Computed values

Ni (space group R-3m) | r2SCAN | density of states at the Fermi level 0.88 per eV per atom
Pd₄Ag₃Bi₂ intermetallic (space group P3̄m1) | r2SCAN | density of states at the Fermi level 0.34 per eV per atom
hafnium zirconium niobium nitride Hf₃Zr₃NbN₈ (space group R3̄m) | r2SCAN | density of states at the Fermi level 0.26 per eV per atom
LaMoON₂ (space group P2₁/c) | r2SCAN | density of states at the Fermi level 0.14 per eV per atom
La₁₂Ni₆Al intermetallic (space group Im3̄) | r2SCAN | density of states at the Fermi level 0.95 per eV per atom
TmZnSn₂ intermetallic (space group P4/nmm) | r2SCAN | density of states at the Fermi level 0.39 per eV per atom
barium gallium silicide Ba₅Ga₅Si (space group P6̄m2) | r2SCAN | density of states at the Fermi level 0.44 per eV per atom
CoPd₉Cu₂ intermetallic (space group P4/mmm) | r2SCAN | density of states at the Fermi level 0.91 per eV per atom